Simulation summary

Task: estimate the r2SCAN+rVV10 result for chalcopyrite MgSnAs2.
Answer: formation energy -0.4 eV per atom

Task: estimate the DFT-r2SCAN result for TbCoGa (No. 62).
Answer: formation energy -0.4 eV per atom

Task: estimate the DFT-r2SCAN result for WFe14Al (No. 123).
Answer: formation energy 0.0 eV per atom

Q: What does DFT-r2SCAN give for BaSrY4O8 (No. 26)?
A: The formation energy is -3.6 eV per atom.

Task: estimate the r2SCAN+rVV10 result for wurtzite ZnO (P63mc).
Answer: formation energy -1.7 eV per atom
As measured, ZnO (P63mc) has a formation enthalpy of -348.28 kJ/mol (zincite, 298 K).

Q: What does DFT-r2SCAN give for In2GeSe (No. 122)?
A: The formation energy is -0.3 eV per atom.

Task: estimate the DFT-r2SCAN result for Ca4YSe5 (No. 139).
Answer: formation energy -2.3 eV per atom

Task: estimate the DFT-r2SCAN result for YMn2Si2 (No. 139).
Answer: formation energy -0.6 eV per atom